Computed values

r²SCAN predicts that Al1 Hf1 Rh2 in P4/mmm, No. 123 has a states at the Fermi level per eV per atom of its element (Rh 4d) of 0.40, a states at the Fermi level per eV per atom of its element (Hf 5d) of 0.35 and a states at the Fermi level per eV per atom of its element (Al 3p) of 0.20.

r²SCAN gives Al1 Mn3 Rh4 in Pmmm, No. 47 a states at the Fermi level per eV per atom of its element (Mn 3d) of 0.39, a states at the Fermi level per eV per atom of its element (Rh 4d) of 0.49 and a states at the Fermi level per eV per atom of its element (Al 3p) of 0.15.

r²SCAN+rVV10 gives As3 Ce4 in I$\bar{4}$3d, No. 220 a states at the Fermi level per eV per atom of its element (Ce 5d) of 0.57, a states at the Fermi level per eV per atom of its element (Ce 4f) of 0.22, a states at the Fermi level per eV per atom of its element (As 4s) of 0.006 and a states at the Fermi level per eV per atom of its element (As 4p) of 0.048.

r²SCAN predicts that YZrZn3 in Cmcm has a states at the Fermi level per eV per atom of its element (Y 4d) of 1.23, a states at the Fermi level per eV per atom of its element (Zr 4d) of 1.54 and a states at the Fermi level per eV per atom of its element (Zn 3d) of 0.018.

r²SCAN gives Mg3AuN in Pm-3m a states at the Fermi level per eV per atom of its element (Au 5d) of 0.022 and a states at the Fermi level per eV per atom of its element (N 2p) of 0.25.

r²SCAN gives Ag3 Ga1 Y4 in R$\bar{3}$m, No. 166 a states at the Fermi level per eV per atom of its element (Y 4d) of 0.89, a states at the Fermi level per eV per atom of its element (Ag 4d) of 0.064, a states at the Fermi level per eV per atom of its element (Ga 4s) of 0.020 and a states at the Fermi level per eV per atom of its element (Ga 4p) of 0.54.

r²SCAN predicts that HoZn5 in P63/mmc has a states at the Fermi level per eV per atom of its element (Ho 5d) of 0.72 and a states at the Fermi level per eV per atom of its element (Zn 3d) of 0.007.

r²SCAN gives BaSc4Zn5 in P4/mmm a states at the Fermi level per eV per atom of its element (Ba 5d) of 0.61, a states at the Fermi level per eV per atom of its element (Sc 3d) of 1.16 and a states at the Fermi level per eV per atom of its element (Zn 3d) of 0.016.

r²SCAN gives Zr2Rh5Sb in Pbam a states at the Fermi level per eV per atom of its element (Zr 4d) of 0.019, a states at the Fermi level per eV per atom of its element (Rh 4d) of 0.052, a states at the Fermi level per eV per atom of its element (Sb 5s) of 0.005 and a states at the Fermi level per eV per atom of its element (Sb 5p) of 0.022.

r²SCAN gives Hf1 Zr3 in P6$_{3}$/mmc, No. 194 a states at the Fermi level per eV per atom of its element (Hf 5d) of 0.59 and a states at the Fermi level per eV per atom of its element (Zr 4d) of 0.63.

r²SCAN predicts that Ag2 Ir1 Sn8 in P$\bar{1}$, No. 2 has a states at the Fermi level per eV per atom of its element (Ir 5d) of 0.47, a states at the Fermi level per eV per atom of its element (Ag 4d) of 0.066, a states at the Fermi level per eV per atom of its element (Sn 5s) of 0.072 and a states at the Fermi level per eV per atom of its element (Sn 5p) of 0.37.

r²SCAN predicts that Al1 Ni2 Y2 in Cmmm, No. 65 has a states at the Fermi level per eV per atom of its element (Y 4d) of 0.51, a states at the Fermi level per eV per atom of its element (Ni 3d) of 0.38 and a states at the Fermi level per eV per atom of its element (Al 3p) of 0.45.

r²SCAN predicts that As1 Ba2 Ge3 Ru4 in Amm2, No. 38 has a states at the Fermi level per eV per atom of its element (Ba 5d) of 0.40, a states at the Fermi level per eV per atom of its element (Ru 4d) of 0.75, a states at the Fermi level per eV per atom of its element (Ge 4s) of 0.050, a states at the Fermi level per eV per atom of its element (Ge 4p) of 0.25, a states at the Fermi level per eV per atom of its element (As 4s) of 0.036 and a states at the Fermi level per eV per atom of its element (As 4p) of 0.24.

r²SCAN predicts that As2 Fe1 Mn1 Sr1 in I$\bar{4}$m2, No. 119 has a states at the Fermi level per eV per atom of its element (Sr 4d) of 0.026, a states at the Fermi level per eV per atom of its element (Mn 3d) of 0.092, a states at the Fermi level per eV per atom of its element (Fe 3d) of 0.17, a states at the Fermi level per eV per atom of its element (As 4s) of 0.002 and a states at the Fermi level per eV per atom of its element (As 4p) of 0.040.

r²SCAN gives Co1 La7 Pt4 in Cm, No. 8 a states at the Fermi level per eV per atom of its element (La 5d) of 0.80, a states at the Fermi level per eV per atom of its element (La 4f) of 0.087, a states at the Fermi level per eV per atom of its element (Co 3d) of 0.22 and a states at the Fermi level per eV per atom of its element (Pt 5d) of 0.073.

r²SCAN gives Ru6 Y5 Zr1 in Immm, No. 71 a states at the Fermi level per eV per atom of its element (Y 4d) of 0.35, a states at the Fermi level per eV per atom of its element (Zr 4d) of 0.40 and a states at the Fermi level per eV per atom of its element (Ru 4d) of 0.45.

r²SCAN gives Au1 Hf2 W1 in P4/mmm, No. 123 a states at the Fermi level per eV per atom of its element (Hf 5d) of 0.66, a states at the Fermi level per eV per atom of its element (W 5d) of 0.81 and a states at the Fermi level per eV per atom of its element (Au 5d) of 0.13.

r²SCAN+rVV10 predicts that Cu2 Ge1 Se1 Te2 in Cmc2$_{1}$, No. 36 has a states at the Fermi level per eV per atom of its element (Cu 3d) of 0.040, a states at the Fermi level per eV per atom of its element (Ge 4s) of 0.026, a states at the Fermi level per eV per atom of its element (Ge 4p) of 0.017, a states at the Fermi level per eV per atom of its element (Te 5s) of 0.001, a states at the Fermi level per eV per atom of its element (Te 5p) of 0.074 and a states at the Fermi level per eV per atom of its element (Se 4p) of 0.056.

r²SCAN gives La3NiGa3Sn2 in P-62m a states at the Fermi level per eV per atom of its element (Sn 5p) of 0.34.

r²SCAN predicts that Cr2 Pd8 Si1 in Immm, No. 71 has a states at the Fermi level per eV per atom of its element (Cr 3d) of 1.50, a states at the Fermi level per eV per atom of its element (Pd 4d) of 0.40 and a states at the Fermi level per eV per atom of its element (Si 3p) of 0.20.

r²SCAN predicts that MgMnAu2 in P4/mmm has a states at the Fermi level per eV per atom of its element (Mn 3d) of 0.30 and a states at the Fermi level per eV per atom of its element (Au 5d) of 0.052.

r²SCAN gives Ag7 Ga5 La1 in Imm2, No. 44 a states at the Fermi level per eV per atom of its element (La 5d) of 0.86, a states at the Fermi level per eV per atom of its element (La 4f) of 0.089, a states at the Fermi level per eV per atom of its element (Ag 4d) of 0.047, a states at the Fermi level per eV per atom of its element (Ga 4s) of 0.065 and a states at the Fermi level per eV per atom of its element (Ga 4p) of 0.28.

r²SCAN+rVV10 gives Hf1 K4 Pu3 S8 in R$\bar{3}$m, No. 166 a states at the Fermi level per eV per atom of its element (Pu 6d) of 0.32, a states at the Fermi level per eV per atom of its element (Pu 5f) of 2.09, a states at the Fermi level per eV per atom of its element (Hf 5d) of 0.47 and a states at the Fermi level per eV per atom of its element (S 3p) of 0.038.

r²SCAN gives SrPdCu2 in Pmmn a states at the Fermi level per eV per atom of its element (Sr 4d) of 0.33, a states at the Fermi level per eV per atom of its element (Pd 4d) of 0.16 and a states at the Fermi level per eV per atom of its element (Cu 3d) of 0.078.